Simulation summary

| crystal | space group | case | functional | remark | result |
|---|---|---|---|---|---|
| tantalum at the coherent interface between Rh(111) and Ru(0001) | - | one impurity atom per 0.75 nm², near-coincidence match of 1:1 surface cells, in-plane rotation 0°, misfit accommodated by straining the ruthenium -0.6% and -0.6% | r²SCAN | not checked against measurements; an idealized interface, with no sites tried inside the Ru; the host has moments that may be an artifact; the conductor would break within itself first | free-surface segregation energy from a substitutional site in bulk Rh (negative if bound) (solute on the Ru fracture surface) 2.74 eV |
| Ge(100)-(2×1), with one OH and one H on each dimer, and every OH on the same side of the row | - | Cl atom (no bond to the surface; accepting an H bond from O) of reacted Cl2 (split into Cl (on Ge) and Cl (with no bond to the surface)), coverage 0.78 per nm² | HSE06 ΔSCF on r2SCAN+rVV10 geometries | not checked against measurements; other products may be lower | core-level Cl 2p3/2 binding-energy shift (relative to Cl bonded to Cl in gaseous Cl2) -6.15 eV |
| amorphous HfO2 with 6.7 F per nm² | - | surface Hf atom (bonded to 5 O and F, and to Cl of the adsorbate; 3.4 Å below the adsorbate-free surface's top heavy atom) beside intact adsorbed SiCl4, coverage 0.84 per nm² | PBEsol ΔSCF on r2SCAN+rVV10 geometries | its lab check passed, but had no case like this; one small patch, and a learned potential made the glass; the surface is metastable, as it has a lower form; at best metastable, as a reacted form is lower; less sure for a transition metal in a compound | core-level Hf 4f7/2 binding-energy shift (relative to the substrate's own line) 0.66 eV |
| magnesium-doped tetragonal Hf$_{0.25}$Zr$_{0.75}$O$_{2}$ (space group P42/nmc) with Mg on 3.12% of its cation sites and compensating vacancies on 1.56% of its O sites | - | σ = 0, single SQS configuration, Zr$_{24}$Hf$_{7}$MgO$_{63}$ | LDA | not checked against measurements | mean optical permittivity 5.43 |
| clean Si(001)-(2×1) under −3.0% biaxial strain | - | neutral Bi atom on Si's site, 2.22 nm² supercell | RPBE//r2SCAN+rVV10 | r2SCAN+rVV10 missed its lab check; may include the trapping of the dopant's carrier | segregation energy from the ninth atomic layer to the sixth atomic layer (negative if favourable) -0.11 eV |
| reaction PtCl2(CO)2(g) + SiHCl3(g) → Pt(SiCl3)Cl(CO)2(g) + HCl(g) | - | - | ωB97M-V//ωB97X-D3(BJ) | - | Eckart tunneling factor at the highest transition state (100 °C) 1; Eckart tunneling factor at the highest transition state (200 °C) 1; Eckart tunneling factor at the highest transition state (300 °C) 1; Eckart tunneling factor at the highest transition state (400 °C) 1 |
| α-cristobalite SiO2(101) with 4.9 single silanols per nm² | - | Cl atom (in ClHO2V; bonded to V) of the adsorbed product of the step O-VOCl2* + H2O → O-VOCl(OH)* + HCl (earlier: VOCl3 binds at O-H and loses Cl as HCl), coverage 0.61 per nm² | HSE06 ΔSCF on r2SCAN+rVV10 geometries | not checked against measurements; the product may have lower forms | core-level Cl 2p3/2 binding-energy shift (relative to Cl bonded to V in gaseous VOCl3) -1.08 eV |
| attack of two HF molecules in water that cleaves the Ta–O bond of TaO(OH)$_{2}$-OTaO(OH)$_{2}$ (a molecular model of Ta$_{2}$O$_{5}$) | - | 3 additional explicit water molecules, 1 M preassociated etchant, incoming ligand binds to the metal first | B3LYP-D4/C-PCM | this method missed its lab check; rough, as its top isn't a saddle; the metal has fewer neighbors than in many solids, so may react far more easily than its film; the metal may hold too few waters; ωB97M-V's barriers on metals are below measured ones; forms with a further bridge, which can be much lower, were left out | Gibbs energy rise at 25 °C (between the two points that set ωB97M-V's barrier) 62.0 kJ/mol |
| polar orthorhombic Pca2_1 phase of ZrO$_{2}$ with 12.5% of its cations replaced by Al clustered on neighbouring sites and 3.12% of its O sites vacant for charge compensation | - | Zr$_{28}$Al$_{4}$O$_{62}$ simulation cell under stress-free conditions, homogeneous 180° switching through the Pbcm structure with oxygen crossing the metal-atom planes | HSE06 on r2SCAN+rVV10 geometries | not checked against measurements | switching barrier 164.9 meV per formula unit |
| N dangling bond (backed by two Ga and one Al) with Se in place of the N near the interface of Al2O3 on Al0.25Ga0.75N(0001) | - | 1.3 Å from the Al$_{2}$O$_{3}$/N-face Al$_{0.25}$Ga$_{0.75}$N(000$\bar{1}$) interface (interface 2), on the Al$_{0.25}$Ga$_{0.75}$N side | TASK | one site in one model; one charge is only metastable; the same calculation in HSE06 missed its lab check | transition level above valence band of Al0.25Ga0.75N (+1/0) -0.37 eV |
| wurtzite AlN co-doped with Mg (16.7% of cation sites) and Ti (16.7% of cation sites) | - | -3% biaxially strained (0001) film, disorder represented by a single Al$_{32}$Mg$_{8}$Ti$_{8}$N$_{48}$ SQS, concerted polarization flip through the flat-layered hexagonal structure | r²SCAN | not checked against measurements | switching barrier 503.5 meV per formula unit; energy of the reversed state relative to the start, with the dopants left in place -0.6 meV per formula unit; spontaneous polarization (half the charge switched along c) 139.9 μC/cm² |
| CH2CH2I adsorbed on Ir(111) precovered with 11.6 F per nm² | - | 1.03 nm² cell | RPBE//rev-vdW-DF2 | the same calculation in rev-vdW-DF2 missed its lab check on clean surfaces | formation energy (against CH4(g), HI(g) and H2(g)) 1.29 eV; change in adsorption energy from the clean surface (positive if weaker) -0.50 eV |
| a-GaZnO (Ga:Zn = 1:1) | - | Zn atom (bonded to 4 O; 3.44 Å from the defect) at interstitial H (charge -1; as H on metal; nearest metals Zn at 1.7 Å, Zn at 1.7 Å, Ga at 2.6 Å, Ga at 3.0 Å and Zn at 3.4 Å) | r²SCAN | not checked against measurements; a learned potential made the glass; the structure isn't a minimum in HSE06; usually not the lowest form at this charge; without the cell's charged background, about 0.2 eV higher per unit of positive charge; with the core hole its sign may differ | initial-state Zn 1s binding-energy shift (relative to its element's mean in the defect-free film) -0.08 eV; initial-state Zn 1s binding-energy shift (relative to the same atom without the defect) 0.03 eV |
| Nb–N bond cleavage in NbO(OH)2-NHNbO(OH)2 (a cluster model of an oxidized niobium nitride surface) by HF in aqueous solution | - | 3 extra explicit H2O, [etchant] = 1 M, incoming ligand coordinates to the metal first | ωB97M-V/C-PCM//B3LYP-D4 | this method missed its lab check; the metal has fewer neighbors than in many solids, so may react far more easily than its film; the metal may hold too few waters; ωB97M-V's barriers on metals are below measured ones; forms with a further bridge, which can be much lower, were left out | Gibbs energy barrier at 25 °C (largest rise from the reactants or any minimum reached first) 26.4 kJ/mol; log10 of the Eyring rate per bond in s⁻¹ (25 °C, 1 mol/L of etchant) 8.2 |
| zinc-blende GaP | F-43m | Au on Ga's site, charge +1, spin 3/2, about Td symmetry, nucleus: Ga with 4 P at 2.36 Å, 7.7 Å from the atom with the most spin, mean of 12 alike | PBEsol on HSE06 geometries | the ground state is unsure; a mean over unlike nuclei or directions; not a gapped ground state in this method | net spin on the atom (in its Voronoi cell) 0.006 electrons |
| NiAl (nickel monoaluminide) | #221 | under uniaxial tension along [210], all other stress components relaxed | RPBE | the same calculation in r2SCAN missed its lab check; in r2SCAN an instability sets in before the peak | ideal tensile strength (first peak of the true stress) 20.6 GPa |